DFT results

[DFT-r2SCAN] AlCu7 in Fm-3m, #225: Tc (μ* = 0.10) = 0.00 K, Tc (μ* = 0.16) = 0.00 K